First-principles data

According to EAM (force field), Ti<sub>2</sub>CoAl<sub>3</sub> (P6<sub>3</sub>/mmc) (remark: doubtful: it relaxed to a cell whose proportions differ from the given one's by over 8%) has a mean atomic volume of 16 Å^3/atom.